Computed values

cubic EuHfNaNbO6 [F-43m] / r2SCAN / ΔH_f: -3.15 eV/atom
tetragonal Ni3RuSi4Y4 [P-4m2] / r2SCAN / Y 4d orbital occupancy per atom: 2.2 / yttrium 4d band centre (filled states only, Fermi level at zero): -2.22 eV / Ni 3d orbital occupancy per atom: 8.9 / nickel 3d band centre (filled states only, Fermi level at zero): -2.39 eV / Ru 4d orbital occupancy per atom: 7.5 / ruthenium 4d band centre (filled states only, Fermi level at zero): -2.94 eV
Cs2PoO3 [P321] / r²SCAN + spin-orbit coupling / hole-band spin splitting: 2 meV / CB spin splitting: 0.00 meV
monoclinic C3H5KN4O3S [P2_1/c] / r²SCAN+rVV10 / in-plane m_e*: 6.2 m0 / electron density-of-states effective mass: 8.3 m0 / 300 K effective density of conduction-band states N_C: 6e+20 cm^-3 / energy separation to the next conduction band: 0.00 eV / hole effective mass: 16 m0 / in-plane m_h*: 10 m0
tetragonal PPd3Sr [P4mm] / r2SCAN / volume per atom: 18.9 Å3/atom
orthorhombic Ag2BaSe4Sn [I222] / r²SCAN+rVV10 / shear elastic modulus: 15.1 GPa / tensile modulus: 40.0 GPa / Poisson's ratio: 0.32 / crystallographic density D_x: 5.89 g/cc / bulk modulus: 34.6 GPa / universal anisotropy index A^U: 0.55; vs lab value: density = 5.88 g/cm³ (orthorhombic, calculated from X-ray cell)
La2Ag4In5 [Immm] / r2SCAN / bare plasma frequency ω_pl: 3.74 eV / square root of the mean-square Fermi velocity: 5.79 ×10⁵ m/s / λ × ρ_0: 21.7 ×10⁻¹⁶ Ω m² / minimum plasma frequency: 3.12 eV / ħω_p (max): 4.50 eV / figure of merit ρλ along the optimal transport axis: 15.7 ×10⁻¹⁶ Ω m²
rhombohedral AgF6Zn [R-3] / r²SCAN shifted to the HSE06 gap / refractive index at 589 nm (E ⊥ c): 2.41 / refractive index n in the crystallographic c direction at λ = 589 nm: 2.64
monoclinic SbSrZn [C2/m] / r²SCAN+rVV10 / formation energy relative to the convex hull: 90 meV/atom / cohesion energy: 2.91 eV/atom / crystallographic density D_x: 5.22 g/cc / ΔE_f with SOC: -0.769 eV/atom
orthorhombic Mg2Pt5Rh [Pbam] / r2SCAN / imaginary part of the interband dielectric function at 3 eV: 11 / imaginary part of the interband dielectric function at 5 eV: 4.7
Na4Pu3WN8 [C2/m] / r2SCAN / magnetic moment at the W site: 0.11 μ_B
tetragonal BaIn6Mg [P4/mmm] / r2SCAN / crystallographic density D_x: 6.09 g/cc